We ran PBE+D3(BJ) on PbVSSe$_3$ (space group P3m1, #156) and found that its ΔH$_f$ is -0.3 eV atom⁻¹.

We ran GGA-PBE on CO$_2$ (space group P6$_2$22, #180) and found that its ΔH$_f$ is -0.6 eV atom⁻¹.

When TiW5N6 (space group C2/m) is calculated with GGA-PBEsol, the ΔH$_f$ is -0.4 eV atom⁻¹.

When thortveitite-type In$_2$Ge$_2$O$_7$ is calculated with GGA-PBEsol, the ΔH$_f$ is -1.7 eV atom⁻¹.

When ReTaS$_3$Te (space group P3m1, #156) is calculated with PBE+D3(BJ), the ΔH$_f$ is -0.5 eV atom⁻¹.

We ran GGA-PBEsol on Ir$_4$InAlB$_4$ (iridium indium aluminum boride) (space group C2/m, #12) and found that its ΔH$_f$ is -0.3 eV atom⁻¹.

We ran PBE+D3(BJ) on HgMg$_2$SeTe$_2$ (space group P3m1, #156) (remark: doubtful: it includes the strain energy of another functional's geometry) and found that its ΔH$_f$ is -0.6 eV atom⁻¹.

When Ir$_4$GeSi$_3$ (space group Pm, #6) is calculated with LAK (remark: doubtful: it includes the strain energy of another functional's geometry), the ΔH$_f$ is -0.6 eV atom⁻¹.

We ran GGA-PBEsol on intermetallic Au$_2$In (space group P6$_3$/mmc, #194) (remark: doubtful: it includes the strain energy of another functional's geometry) and found that its ΔH$_f$ is -0.1 eV atom⁻¹.

When CaZrMn$_4$Si$_4$ (calcium zirconium manganese silicide) (space group C2/m, #12) is calculated with r²SCAN (remark: doubtful: it includes the strain energy of another functional's geometry), the ΔH$_f$ is -0.5 eV atom⁻¹.

We ran GGA-PBE on BeMg3O4 (space group P3m1) (remark: doubtful: it includes the strain energy of another functional's geometry) and found that its ΔH$_f$ is -2.5 eV atom⁻¹.

We ran AM05 on intermetallic Ti$_2$TaNi$_6$Pt$_3$ (space group Pmm2, #25) (remark: doubtful: it includes the strain energy of another functional's geometry) and found that its ΔH$_f$ is -0.5 eV atom⁻¹.